First-principles data

pristine anatase TiO2(101), ordered monolayer of the amine C12H27N (R-NH2 → RNH2*, R = dodecyl) | rev-vdW-DF2 (remark: not checked against measurements; a small difference, which magnifies errors) | reaction energy per additional molecule as coverage goes from 2.58 to 3.45 nm⁻² (negative if favourable): -1.9 eV | reaction energy per additional molecule as coverage goes from 3.45 to 5.17 nm⁻² (negative if favourable): -1.9 eV
bare m-HfO2(001) surface, ordered monolayer of the thiol C12H23F3S (R-SH → RS* + H*, R = 12,12,12-trifluorododecyl, H* on a surface anion) | BEEF-vdW on rev-vdW-DF2 geometries (remark: not checked against measurements; a small difference, which magnifies errors; at one density or more, includes a rearrangement of the surface) | reaction energy per additional molecule as coverage goes from 2.53 to 3.79 nm⁻² (negative if favourable): -0.8 eV
clean (110) facet of W, inhibitor layer of butylsilane (bound by SiH3(nBu) → SiC4H11* + ½ H2), surface cell area 1.48 nm² | RPBE//r²SCAN+rVV10 (remark: r2SCAN+rVV10 missed its lab check on layers' densities and losses; a denser layer of further products may form) | reaction energy per newly adsorbed molecule as the surface density rises from 4 to 4.7 molecules/nm²: 0.27 eV
amorphous Al2O3 with 7.2 OH per nm², inhibitor layer of 1-octanethiol (bound by OctSH + OH* → C8H17S* + H2O), 1.11 nm² cell | optB88-vdW//r²SCAN+rVV10 (remark: r2SCAN+rVV10 missed its lab check on layers' densities and losses; one patch of a glass that a learned potential made; the full layer is unfavourable at 200 °C and 100 Pa; the slab has a lower form) | reaction energy per newly adsorbed molecule as the surface density rises from 3.6 to 4.5 molecules/nm²: 0.07 eV | reaction energy per newly adsorbed molecule as the surface density rises from 4.5 to 5.4 molecules/nm²: 0.10 eV
clean (111) facet of Cu, inhibitor layer of benzotriazole (bound by benzotriazole → C6H4N3* + ½ H2), surface cell area 1.48 nm² | RPBE//r²SCAN+rVV10 (remark: r2SCAN+rVV10 missed its lab check on layers' densities and losses) | reaction energy per newly adsorbed molecule as the surface density rises from 0 to 0.7 molecules/nm²: 0.30 eV | reaction energy per newly adsorbed molecule as the surface density rises from 0.7 to 1.3 molecules/nm²: 0.36 eV | reaction energy per newly adsorbed molecule as the surface density rises from 1.3 to 2 molecules/nm²: 0.49 eV | reaction energy per newly adsorbed molecule as the surface density rises from 2 to 2.7 molecules/nm²: 0.56 eV | reaction energy per newly adsorbed molecule as the surface density rises from 2.7 to 3.4 molecules/nm²: 0.46 eV | reaction energy per newly adsorbed molecule as the surface density rises from 3.4 to 4 molecules/nm²: 0.93 eV
bare Mo(110), ordered monolayer of the carboxylic acid C9H18O2 (R-COOH → RCOO* + ½ H2, R = octyl) | r²SCAN+rVV10 on rev-vdW-DF2 geometries (remark: not checked against measurements; a small difference, which magnifies errors; at one density or more, a carboxylate has bent over, and binds through its carbon too) | reaction energy per additional molecule as coverage goes from 3.58 to 4.09 nm⁻² (negative if favourable): -2.4 eV | reaction energy per additional molecule as coverage goes from 4.09 to 4.77 nm⁻² (negative if favourable): -3.1 eV
a-SiO2 with a surface OH coverage of 4.1 per nm², inhibitor layer of butanethiol (bound by BuSH + OH* → C4H9S* + H2O), surface cell area 1.45 nm² | rev-vdW-DF2//r²SCAN+rVV10 (remark: r2SCAN+rVV10 missed its lab check on layers' densities and losses; one patch of a glass that a learned potential made; the full layer is unfavourable at 200 °C and 100 Pa; the slab has a lower form; this layer may not form) | reaction energy per newly adsorbed molecule as the surface density rises from 2.8 to 3.4 molecules/nm²: 0.65 eV | reaction energy per newly adsorbed molecule as the surface density rises from 3.4 to 4.1 molecules/nm²: 1.01 eV
clean (0001) facet of Ru, inhibitor layer of 3-hexyne (bound by hexyne → C6H9* + ½ H2), surface cell area 1.57 nm² | optB88-vdW//r²SCAN+rVV10 (remark: r2SCAN+rVV10 missed its lab check on layers' densities and losses) | reaction energy per newly adsorbed molecule as the surface density rises from 0 to 0.6 molecules/nm²: -2.71 eV | reaction energy per newly adsorbed molecule as the surface density rises from 0.6 to 1.3 molecules/nm²: -2.66 eV | reaction energy per newly adsorbed molecule as the surface density rises from 1.3 to 1.9 molecules/nm²: -2.63 eV | reaction energy per newly adsorbed molecule as the surface density rises from 1.9 to 2.5 molecules/nm²: -2.49 eV | reaction energy per newly adsorbed molecule as the surface density rises from 2.5 to 3.2 molecules/nm²: -1.09 eV | reaction energy per newly adsorbed molecule as the surface density rises from 3.2 to 3.8 molecules/nm²: -0.41 eV
bare monoclinic WO3(001), ordered monolayer of the alcohol C10H5F17O (R-OH → RO* + H*, R = 1H,1H,2H,2H-perfluorodecyl, H* on a surface anion) | BEEF-vdW on rev-vdW-DF2 geometries (remark: not checked against measurements; a small difference, which magnifies errors; at one density or more, protons moved, so the layer isn't quite the equation's product) | reaction energy per additional molecule as coverage goes from 1.84 to 3.69 nm⁻² (negative if favourable): -1.9 eV
Cu2O(100) with a bridging OH density of 5.6 nm⁻², as a model of the native oxide on Cu, inhibitor layer of butanal (bound by butanal → C4H8O*), surface cell area 1.43 nm² | r²SCAN+rVV10 (remark: this method missed its lab check on layers' densities and losses; sensitive to the site; this layer may not form) | reaction energy per newly adsorbed molecule as the surface density rises from 4.2 to 4.9 molecules/nm²: -0.51 eV | reaction energy per newly adsorbed molecule as the surface density rises from 4.9 to 5.6 molecules/nm²: 0.12 eV